At the DFT-HSE06 level, F_i defect in amorphous In-Ga-Zn oxide, cation ratio In:Ga:Zn = 1:1:2 (fluoride site in the -1 state, F–cation distances 2.05 Å (Ga) and 2.15 Å (In), EF at the CB edge, ref. ½F2) (remark: a learned potential made the glass; not checked against measurements; one site in one model) shows a defect formation energy, q = -1 of -2.76 eV.
At the transition-state theory on optB88-vdW//r2SCAN+rVV10 (no better than guessing on published processes) level, the initial uptake of MoCl5 after the inhibitor butanal (100 Pa; a full layer wherever it stays) on bare Ru(0001) versus amorphous SiO2 with 4.1 OH per nm² (precursor at 10 Pa) (remark: r2SCAN+rVV10 missed its lab check on sticking probabilities; first steps on ideal surfaces, not a film's selectivity; one patch of a glass that a learned potential made; the slab has a lower form; this approach missed its lab check on selectivity; uptake on Ru(0001) is rough; uptake on SiO2 may be too low) shows a log10 of the ratio of the uptake rate on Ru(0001) to that on SiO2 at 250 °C of 0.0, a log10 of the ratio of the uptake rate on Ru(0001) to that on SiO2 at 400 °C of 0.4 and a log10 of the ratio of the uptake rate on Ru(0001) to that on SiO2 at 550 °C of 0.7.
At the DFT-PBEsol level, the asymmetric 78° grain boundary (-7 -4 5)/(-8 -1 -5) in θ-CuAl2 (remark: not checked against measurements; sensitive to the k-points) shows a grain boundary energy per unit area of 0.55 J/m^2.
At the DFT-r2SCAN level, Mo self-diffusion along the Σ3 (110) twist grain boundary in bcc Mo (remark: this method missed its lab check) shows a vacancy migration barrier along [1-12] (Mo vacancy) of 1.16 eV, a vacancy migration barrier along [1-1-1] (Mo vacancy) of 0.96 eV, an Em(Mo_i) along [1-12], self-interstitial of 0.23 eV and an Em(Mo_i) along [1-1-1], self-interstitial of 0.21 eV.
At the transition-state theory on rev-vdW-DF2//r2SCAN+rVV10 (no better than guessing on published processes) level, the initial uptake of RuO4 after the inhibitor butanethiol (100 Pa; a layer with a one-molecule gap in each cell wherever it stays) on adsorbate-free TiN(100) versus a-Si3N4 with coverages of 4.3 NH2 nm⁻² and 4.3 NH nm⁻² (precursor partial pressure 10 Pa) (remark: this method missed its lab check on sticking probabilities; first steps on ideal surfaces, not a film's selectivity; one patch of a glass that a learned potential made; the limits are for a further step that takes 1 s or no time; the slab has a lower form; this approach missed its lab check on selectivity; uptake on TiN(100) is rough) shows a lower limit of the base-10 logarithm of the rate of uptake on TiN(100) relative to that on Si3N4 at 350 °C of 4.3 and an upper estimate of the log10 relative uptake rate, TiN (100) versus Si3N4, at 350 °C of 6.7.
According to DFT-HSE06, the S vacancy in free-standing monolayer 2H-WS2 under 4% biaxial tensile strain (remark: such values missed their lab check) has a trap level Et − Ev (0/-1) of 1.41 eV, a trap depth Ec − Et (0/-1) of -0.03 eV and an ε(0/-1) vs. vacuum of -4.48 eV.
At the DD-RSH-CAM level, a Nb-for-In substitution (Nb_In) in bixbyite indium oxide (24d site, 6-fold O coordination, mean distance 2.19 Å) (remark: a further charge may be stable) shows a most positive stable charge of 2 e and a lower limit of the stable charge states of 0.00 e.
At the harmonic transition-state theory on optB88-vdW//rev-vdW-DF2 level, CHC(O)CHO(ads) → CHC(O)CO(ads) + H(ads) on the Cu(111) surface (remark: the same calculation in rev-vdW-DF2 missed its lab check on barriers) shows a log10(kf/s⁻¹) at 200 °C of 2.9, a log10(kf/s⁻¹) at 300 °C of 4.8, a log10(kf/s⁻¹) at 400 °C of 6.0 and a 300 °C reverse rate constant per site at unit coverages, log10(k/s⁻¹) of 9.0.
At the DFT-HSE06 level, a Br-for-O substitution (Br_O) in m-hafnium oxide (3-fold Hf-coordinated O site, mean distance 2.08 Å, total magnetic moment 0 μB for q = +3 and 1 μB for q = +2) (remark: it has rearranged away from the named sites; one charge is never the lowest (negative U)) shows a ΔQ (+3/+2) of 6.84 amu^½ Å and a ΔR_max between charge states +3 and +2 of 0.55 angstrom.
At the DFT-r2SCAN level, polar orthorhombic (Pca2_1) ZrO2, Sn on 3.12% of cation sites, uncompensated O vacancies on 3.12% of O sites (unstressed, disorder represented by a single Zr31SnO62 quasirandom cell) (remark: not checked against measurements) shows a theoretical energy band gap (counting any defect levels) of 1.82 eV.
According to DD-PBE0 on r2SCAN geometries, an extra Sr atom in fluorosilicate glass (SiOF) with 7% F (net charge +1, Fermi energy at midgap, cell average over ground-state sites) (remark: not checked against measurements; the glass is a bond-switching model) has an incorporation energy relative to an isolated Sr atom of -2.90 eV.
According to r2SCAN with a full core hole, an O atom (of a hydroxyl; neighbours In at 2.22 Å (which has 5 O), In at 2.28 Å (6 O), In at 2.42 Å (5 O); H at 0.973 Å; 0.97 Å from the defect) at interstitial H (charge +1; as a hydroxyl; nearest metals In at 2.6 Å, In at 2.8 Å, In at 2.9 Å, In at 3.0 Å and Ga at 3.1 Å) in amorphous In-Ga-Zn oxide (In:Ga:Zn = 2:2:1) (remark: such values missed their lab check; a learned potential made the glass) has a defect-induced shift of the same atom's O K-edge onset of 2.03 eV and a ΔE_centroid (O K-edge XAS, relative to the same atom without the defect) of 0.82 eV.
According to DFT-r2SCAN, O (interstitial) at a grain boundary in NiAl (CsCl prototype, asymmetric Σ75, (3 -4 0)/(2 -11 10), 52.2°) (141 sites prescreened with a machine-learned potential, this one at rank 2 from the most stable, 0.81 solute atoms per square nanometre) (remark: may depend on the cell's size) has a min. O-Al interatomic distance, d_min of 1.83 angstrom and an oxygen solute atomic volume from Voronoi tessellation of 10.2 Å^3.
At the r2SCAN+rVV10 level, initially bare CoSi2(111), ending in a Si-Co-Si trilayer, after adsorbing 24.6 H per nm² (in-plane supercell area: 1.10 nm2) (remark: a rebuilt layer, which a real surface needn't reach) shows a nbb,broken per simulation cell of 2.
According to DFT-r2SCAN, polar orthorhombic (Pca21) Hf0.5Zr0.5O2 with Yb on 6.25% of the cation sites and compensating vacancies on 1.56% of the O sites (stress-free, one quasi-random Hf15Zr15Yb2O63 cell, single domain, axis 1 the long one and 3 along the polarization as counted from fluorite) (remark: not checked against measurements) has a piezoelectric coefficient d33 of -1.5 pm/V, a piezoelectric coefficient d31 of -2.8 pm/V, a piezoelectric coefficient d32 of -2.4 pm/V, a piezoelectric coefficient d15 of -2.9 pm/V, a piezoelectric coefficient d24 of 7.6 pm/V and a thin-film piezoelectric coefficient d33,f along c, substrate-clamped of -3.12 pm/V.
According to RPBE//rev-vdW-DF2, the AlHI* → AlI* + H* step on the Al-terminated γ-TiAl(110) slab (remark: this method puts whole depositions too far uphill) has a reaction energy for separately adsorbed reactants and products of -0.43 eV.